Within HSE06 on r2SCAN geometries, one excess Al atom in hydrogenated a-SiN at 20 at.% H (charge state +1, averaged over cells) (remark: not checked against measurements; the glass is a bond-switching model; may be too low, as a lower state was found; a lower path may be missing; the guest binds to a flaw of the glass in some cells) is found to have a barrier to migrate 10 Å from its lowest site of 3.61 eV. Within PBE0-D3(BJ)//ωB97X-D3(BJ), the gas-phase dissociative ionization e⁻ + iPrNH2 → iPr + NH2⁺ + 2 e⁻ (parent molecule: isopropylamine) is found to have a thermochemical threshold energy at 0 K of 14.54 eV. A N interstitial (Nᵢ) in Hf1 O4 Zr1 (Pc, no. 7) (polar orthorhombic phase, Hf and Zr in alternate (001) planes, charge +2, spin 1/2, about C1 symmetry, nucleus: O with 1 N at 1.37 Å, 2 Hf at 2.25 to 2.27 Å and 1 Zr at 2.54 Å, 1.37 Å from the atom with the most spin) was studied in PBEsol on HSE06 geometries, where its isotropic ¹⁷O hyperfine coupling a equals -12.4 MHz, its axial ¹⁷O hyperfine coupling b (A∥ = a + 2b) equals -19.6 MHz, its quadrupole coupling eQVzz/h of ¹⁷O equals -11.5 MHz and its net spin on the atom (in its Voronoi cell) equals 0.112 electrons. Within ωB97M-V/SMD//B3LYP-D4, the first transition state in the aqueous cleavage of the Si-O bond of Si(OH)3-OPO(OH)2 (a cluster model of phosphosilicate glass) by HF (3 further explicit waters, etchant at 1 mol/L, associative path; at this point: Si-F forms and H transfer) is found to have a Si-O Wiberg bond order (bond to the leaving group) of 0.62, an intrinsic atomic orbital charge on the central Si of 1.93 e, an intrinsic atomic orbital charge on the leaving O of -0.97 e and a Si-F Wiberg bond order (forming bond) of 0.24. A Ga atom (bonded to 4 O; 3.52 Å from the defect) at an O vacancy holding one H (charge +1; as H on metal; the missing O was bonded to 1 In and 2 Ga; nearest metals Ga at 1.7 Å, In at 2.2 Å, Ga at 2.4 Å, Ga at 2.7 Å and Ga at 3.5 Å) in amorphous In-Ga-O with In:Ga = 3:1 was studied in HSE06 on r2SCAN geometries (remark: such values missed their lab check; a learned potential made the glass), where its quadrupole coupling C_Q of ⁷¹Ga equals -14.6 MHz. an O vacancy with one H inside, in amorphous InZnO (cation ratio In:Zn = 1:3) (over 21 sampled electron-trap-capable sites, E_C − E_F = 0 eV) was studied in DD-PBE0 (remark: a learned potential made the glass; not checked against measurements), where its share of sites whose stable charge is +1 equals 100 %. Within r2SCAN+rVV10, bare Ir(111) following hydrogen adsorption, 1.3 × 10¹⁴ cm⁻² H added (0.76 nm² slab cell) is found to have a mean Bader charge before the modification (surface Ir bonded to 1 H of the added atoms) of -0.07 e, a mean Bader charge after the modification (surface Ir bonded to 1 H of the added atoms) of -0.01 e, a mean length of the intact back bonds to Ir before the modification (surface Ir bonded to 1 H of the added atoms) of 2.699 Å and a mean length of the intact back bonds to Ir after the modification (surface Ir bonded to 1 H of the added atoms) of 2.728 Å. An F atom (in F4W; bonded to W; one of 2 alike) of reacted WF6 (split into F4W (on Si and Ti), F (on Si and Ti) and F (on Ti)) on clean (001)-oriented C54 TiSi₂ surface (coverage 0.64 × 10¹⁴ cm⁻²) was studied in r2SCAN ΔSCF on r2SCAN+rVV10 geometries (remark: its lab check passed, but had no case like this; the thin slab distorts; the surface is metastable, as it has a lower form; other products may be lower), where its core-level F 1s binding energy (from the Fermi level, calibrated to one measured line) equals 684.51 eV. Within B2GP-PLYP-D3(BJ)//ωB97X-D3(BJ), the dissociation of CClBr₃ into CClBr₂ and Br in the gas phase (remark: not checked against measurements) is found to have a bond dissociation energy at 0 K of 2.23 eV. Within ωB97M-V//ωB97X-D3(BJ), the gas-phase dissociative electron attachment e⁻ + GeMe2(NH2) → GeMe2 + NH2⁻ (remark: not checked against measurements; a structure keeps a stray imaginary mode) is found to have a thermochemical threshold energy at 0 K of 1.80 eV. Within r2SCAN+rVV10, the reaction Si* + F* + NH3(g) → Si(NH2)* + HF(g) at a top Si atom (originally bonded to 3 O and 1 F) on (101) surface of α-cristobalite SiO₂ with 4.9 F/nm² (1.63 nm² slab cell) (remark: not checked against measurements) is found to have a reaction energy of the ligand's uptake of 0.78 eV. Within harmonic transition-state theory on RPBE//rev-vdW-DF2, the surface reaction between Al(CH₃)₂* and RuF₅* giving Al(CH₃)₂F* and RuF₄* on ruthenium (0001) (remark: only an estimate, as no saddle converged; a reactant or product has no intact minimum) is found to have a log10 of the forward rate constant in s⁻¹ (200 °C, per site at unit coverages) of 12.9, a log10 of the forward rate constant in s⁻¹ (300 °C, per site at unit coverages) of 12.8 and a log10 of the forward rate constant in s⁻¹ (400 °C, per site at unit coverages) of 12.6.